crystal	symmetry	case	theory	remark	result
monoclinic W2InCuO8	#3	substitutional N on the O site (site 3 of 4), on 1 of 16 sublattice sites	DFT-HSE06	-	calculated largest spacing between adjacent energy levels near the Fermi level 0.750 eV; calculated energy of the lowest unoccupied state relative to the highest occupied state 0.466 eV; total spin magnetic moment of the cell 1 Bohr magnetons; largest single-site spin moment (m_max) 0.744 Bohr magnetons
(1 0 0) tetragonal Cd5Se4Te surface	#82	film thickness 9.7 Å	DFT-HSE06	-	surface energy σ 0.59 J m-2
Sc8Si3Te4Se	R-3m	-	GAM	-	electronic DOS in a window of about ±0.4 eV centered on the Fermi energy 0.354 states/eV per atom
tetragonal Ga4InAu3Ca2	#115	neutral Ca-on-Au antisite (5-fold site), 30-site supercell, all Δμ = 0 relative to the elemental phases	BEEF-vdW	doubtful: it includes the strain energy of another functional's geometry	defect formation energy 2.30 eV
(0 1 0) monoclinic Al6WNb surface	#12	film thickness 3.9 Å	AM05	-	work function 3.97 eV
GaAl4B3N8	Cm	neutral N vacancy (site 2 of 8), 32-atom cell	CAM-B3LYP	doubtful	calculated largest spacing between adjacent energy levels near the Fermi level 3.521 eV
tetragonal NbFr2SeBr5	#107	-	r2SCAN+SOC	-	electron band mass 1.83 m_e
BSi2P	I-42d	Sb substituting for P, 1 in 16	PET-MAD-S 1.6 (machine-learned potential)	-	substitution energy E_sub 1.93 eV
cubic BiIrSc	#216	neutral Sc-on-Ir antisite, supercell of 24 atoms	MS0	-	electronic DOS in a window of about ±0.4 eV centered on the Fermi energy 0.682 states/eV per atom
(0 1 0) monoclinic ZnHg4CdS6 surface	#8	film thickness 6.1 Å	HISS	-	conduction band minimum below the vacuum level 4.06 eV
tetragonal Al4PtSi	#123	neutral missing Pt atom, supercell of 24 atoms	DFT-PBEsol	-	electronic DOS in a window of about ±0.4 eV centered on the Fermi energy 0.363 states/eV per atom
cubic Ir2Lu2O7	#227	neutral Lu-on-Ir antisite, supercell of 44 atoms	DFT-HSE06	-	electronic DOS in a window of about ±0.4 eV centered on the Fermi energy 0.263 states/eV per atom
Rh7Co2	P-31m	(0001) surface, 12.8 Å film	r2SCAN+rVV10	not the ground state	electronic DOS in a window of about ±0.2 eV centered on the Fermi energy 1.109 states/eV per atom; DOS spin polarization near E_F -4.08 %; largest single-site spin moment (m_max) 2.301 Bohr magnetons
monoclinic BiScO3	#14	-	TM	doubtful: it includes the strain energy of another functional's geometry	enthalpy of formation -2.44 eV/atom
tetragonal SnNbZr	#139	substitutional Sb on the Sn site, on 1 of 10 sublattice sites	r2SCAN+rVV10	-	electronic DOS in a window of about ±0.4 eV centered on the Fermi energy 0.507 states/eV per atom
Pd3Pt3Mo	-	(0001)-oriented film, ≈9-Å-thick layer with the outermost Pd substituted by Cu, indices in the ordered crystal's lattice basis	DFT-r2SCAN	-	work function 4.98 eV